Calculated properties

| crystal | symmetry | system | theory | remark | net moment [μB/atom] |
|---|---|---|---|---|---|
| Fe2Co3 | - | (0001) film, about 8 Å thick ({111} on the underlying cubic axes), with Ni for the outermost Co | WC | - | 1.89 |
| PtNiO2 (11-20) | No. 166 | 5.7 Å film | PBEsol | not the ground state | 0.19 |
| Fe5Pt4Pd | No. 123 | - | LDA | - | 1.65 |
| Hf2CrN3 (001) | No. 71 | 18.4 Å film | r2SCAN | - | 0.50 |
| U2Pt2In (100) | No. 127 | 7.7 Å film | HSE06 | not the ground state | 1.07 |
| LiEuO2 | No. 62 | - | r2SCAN | - | 1.50 |
| FeCo5 (10-10) | No. 189 | 7.4 Å film | HSE06 | doubtful: the cells may be in different spin or electronic states, so their differences needn't come from the stated change | 2.06 |
| FeCo3Ni2 (11-20) | No. 156 | 7.4 Å film | HSE06 | - | 1.78 |